Computed values

Compound	Space group	Case	Method	Remark	Result
HgMg$_{3}$Se$_{3}$Te	P3m1, no. 156	-1.2% biaxial strain in the (11-20) plane	B3LYP+SOC	-	mean atomic volume 29.2 Å^3/atom
In$_{2}$GaPSb$_{2}$	P3m1, no. 156	-	GGA-PBEsol	-	calculated energy gap 0.00 eV
Mg$_{2}$Cd$_{3}$SeTe$_{4}$	R3m, no. 160	+0.8% biaxial strain in the (10-10) plane	GGA-PBEsol	without LO-TO splitting	highest optical phonon frequency at Γ 293 1/cm
RbNCO	R3m, no. 160	-	GGA-PBEsol	without LO-TO splitting	highest optical phonon frequency at Γ 2220 1/cm
Cu3Au-type MnZn$_{3}$	-	-	r²SCAN+rVV10	not the ground state	magnetic moment per atom 0.80 Bohr magnetons per atom
Nb$_{6}$AlGa	Pm-3, no. 200	-	HSE03	-	mean atomic volume 17.1 Å^3/atom
KCl$_{2}$	I4/mmm, no. 139	-	r²SCAN+D3(BJ)-ATM	-	enthalpy of formation -1.58 eV atom⁻¹
Li$_{2}$CdSnBr$_{6}$	R3, no. 146	-	evGW0@r²SCAN	-	calculated energy gap 4.21 eV
Na$_{2}$ThP$_{2}$	P-3m1, no. 164	+3% uniaxial strain along [0001]	GGA-PBEsol	-	static k value 22.1
InAl$_{4}$P$_{5}$	I-4, no. 82	-	r²SCAN	-	mean atomic volume 21.4 Å^3/atom
ScAg$_{5}$Si	P4/mmm, no. 123	on the lattice of ScPt5Si	HISS	-	calculated energy gap 0.00 eV
Hf$_{2}$RuN$_{3}$	I4/mmm, no. 139	-	GGA-PBEsol	without LO-TO splitting	highest optical phonon frequency at Γ 736 1/cm